Calculated properties

monazite-type LaAsO4 [P21/c], (001) surface
functional: DFT-r2SCAN
surface energy: 0.7 J/m²

LiBiF4 [I41/a]
functional: DFT-r2SCAN
net moment: 0.0 μB per atom